Calculated properties

* CaIn2S4 (calcium indium sulfide) (R3m): TM (remark: doubtful) hole mass (harmonic mean over directions) 1.625 m_e